Simulation summary

RbNa2CuO2 [Pnnm]; r²SCAN; volume 17.8 A^3/atom
CaPtAl6 [P4/mmm]; GGA-PBE; E_form -0.47 eV/atom